r2SCAN+U gives Sr4Mn3O9 in P321 a density of 5.24 g/cm³. DFT-r2SCAN gives Cu4GeO4 in C2/m an energy above competing phases of 40 meV/atom and a cohesive energy of 4.33 eV/atom.